Simulation summary

| Crystal | Space group | System | Functional | Remark | Result |
|---|---|---|---|---|---|
| ordered NbW0.8Mo0.2(1 0 1) surface | P4/mmm | 6.3 Å film | r2SCAN meta-GGA | - | average DOS within approximately ±0.2 eV of the Fermi level 0.935 states/eV per atom |
| SrFeN2 | - | (110) film, about 9 Å thick (on the ordered crystal's own axes), with P for the outermost N | r2SCAN meta-GGA | - | average DOS within approximately ±0.2 eV of the Fermi level 0.513 states/eV per atom |
| Mg3Pt7 | - | (100)-oriented film, about 14 Å thick ({110} on the underlying cubic axes) | DFT (PBEsol) | - | average DOS within approximately ±0.2 eV of the Fermi level 0.664 states/eV per atom |
| CaRh2GaSi(1 0 0) surface | I4mm | 4.1 Å film | r2SCAN meta-GGA | - | average DOS within approximately ±0.2 eV of the Fermi level 0.702 states/eV per atom |
| MnZrS3(0 0 1) surface | P2_1/m | 14.4 Å film | DFT (PBEsol) | - | average DOS within approximately ±0.2 eV of the Fermi level 0.186 states/eV per atom; spin polarisation near the Fermi level 29.07 %; largest single-site spin moment (m_max) 4.067 Bohr magnetons |
| Ti3InN(1 0 0) surface | C2/m | 13.3 Å film | r2SCAN meta-GGA | - | average DOS within approximately ±0.2 eV of the Fermi level 0.789 states/eV per atom |
| Rh3Sn(1 1 1) surface | Pm-3m | 11.3 Å film | DFT (PBEsol) | - | average DOS within approximately ±0.2 eV of the Fermi level 1.128 states/eV per atom |
| La4BBrCl4(0 1 0) surface | C2/m | 8.2 Å film | r²SCAN+SOC | - | average DOS within approximately ±0.2 eV of the Fermi level 0.624 states/eV per atom |
| SrAl | R-3m | (11-20) surface, 6.7 Å film | r2SCAN meta-GGA | - | average DOS within approximately ±0.2 eV of the Fermi level 0.762 states/eV per atom |
| LaZn2GaGe(0 1 0) surface | Imm2 | 6.4 Å film | r²SCAN+SOC | doubtful | average DOS within approximately ±0.2 eV of the Fermi level 0.529 states/eV per atom |
| IrPt3 | P4/nmm | - | HSEsol | - | average DOS within approximately ±0.2 eV of the Fermi level 1.079 states/eV per atom |
| HfNi2Si2 | P4/nmm | (100) surface, 5.5 Å film | vdW-DF2 | - | average DOS within approximately ±0.2 eV of the Fermi level 0.649 states/eV per atom |
| WIrCo2(1 1 0) surface | Cmcm | 9.1 Å film | mBEEF | - | average DOS within approximately ±0.2 eV of the Fermi level 0.635 states/eV per atom; spin polarisation near the Fermi level -8.90 %; largest single-site spin moment (m_max) 1.534 Bohr magnetons |
| TiTa2Mo | Immm | (010) surface, 6.9 Å film | LDA (VWN) | - | average DOS within approximately ±0.2 eV of the Fermi level 1.323 states/eV per atom |
| TaCo2Al5 | I4/mmm | (100) surface, 7.8 Å film | r²SCAN+rVV10 | - | average DOS within approximately ±0.2 eV of the Fermi level 0.736 states/eV per atom |
| TiVC(1 0 0) surface | I-4m2 | 8.2 Å film | WC | - | average DOS within approximately ±0.2 eV of the Fermi level 0.700 states/eV per atom |